Simulation summary

Within r²SCAN, Ca3In3Zn8 (Immm, no. 71) is found to have a theoretical E_gap of 0.00 eV.